Simulation summary

crystal & case & method & remark & core-level Hf 4f7/2 binding energy (from the vacuum level of the adsorbate-free surface, calibrated to one measured line) [eV] \\
\hline
aminated monoclinic HfO2(001), with 3.8 bridging NH2 and 3.8 bridging OH per nm² & surface Hf atom (bonded to 6 O, and to F of the adsorbate; 1.6 Å below the adsorbate-free surface's top heavy atom) beside reacted F2 (split into F (on N) and F (on Hf)), coverage 0.95 per nm² & PBEsol ΔSCF on r2SCAN+rVV10 geometries & its lab check passed, but had no case like this; the surface is metastable, as it has a lower form; its calibration, in a metal, may not carry over; other products may be lower; less sure for a transition metal in a compound & 20.62 \\